Al(CH3)3I on the (111) surface of copper; RPBE//rev-vdW-DF2 (remark: the same calculation in rev-vdW-DF2 missed its lab check; an adsorbate has partly split); formation energy taking Al(s), CH4(g), HI(g) and H2(g) as the reference states 1.16 eV
Ni(PF3) adsorbed on δ-Ni2Si(100) (b < a < c setting) with Ni termination; rev-vdW-DF2 (remark: this method missed its lab check); formation energy taking Ni(s), HF(g), PH3(g) and H2(g) as the reference states -2.98 eV
CH3CCH2N(CH3)CH3 adsorbed on Ni/Si-terminated NiSi(111); RPBE//rev-vdW-DF2 (remark: the same calculation in rev-vdW-DF2 missed its lab check); formation energy taking CH4(g), NH3(g) and H2(g) as reference states 5.31 eV
CH2CNC adsorbed on CH-precovered Ru(0001) with 7.9 CH per nm², periodic surface cell of 1.02 square nanometres; r2SCAN+rVV10//rev-vdW-DF2 (remark: the same calculation in rev-vdW-DF2 missed its lab check on clean surfaces; the layer rearranges into a lower form than its reference); formation energy taking CH4(g), NH3(g) and H2(g) as reference states 4.51 eV; change in adsorbate binding energy from the clean surface (positive = weakened, negative = strengthened) 0.37 eV
V_O containing one H in amorphous In_1Ga_3Zn_6O_x, mean over sites, E_F = E_c, versus ½O2 and ½H2; HISS (remark: a learned potential made the glass; not checked against measurements; some of its traps are shallow in r2SCAN, and may ionise in a larger cell); energy required to form the defect in charge state -1 4.38 eV
interstitial O2 in amorphous In-Ga-O (In:Ga = 3:1), at a site beside a void where it rests at charge 0 as a triplet O2 molecule, with O bonded to In at 2.64 Å, and O bonded to In at 2.51 Å, In at 2.51 Å, Fermi level at the conduction band minimum, against O2 gas; HSE06 (relaxed in HSE06) (remark: a learned potential made the glass; not checked against measurements, and a related check on crystals missed; without dispersion; one site in one model; includes a lasting rearrangement of the glass); energy required to form the defect in charge state -1 0.31 eV
near-interface oxygen vacancy in a-ZrO2/a-Al2O3, 3.1 Å from interface 2 in a-Al2O3, coordinated by 3 Al, E_F at the a-ZrO2 VBM, chemical potential referenced to O2 molecules; HSE (remark: one site in one model; not checked against measurements); formation energy of the +1 charge state 2.41 eV; formation energy of the 0 charge state 6.08 eV
a-InGaZnO (In:Ga:Zn = 2:1:1) with one O atom replaced by Cl, O site, originally CN = 3 with r(O–Ga) = 1.83, 1.84 Å and r(O–Zn) = 2.03 Å, E_C − E_F = 0, w.r.t. ½Cl2 and ½O2; DD-PBE0 (remark: a learned potential made the glass; not checked against measurements; one site in one model); energy required to form the defect in charge state +1 2.51 eV; energy required to form the defect in charge state -1 3.46 eV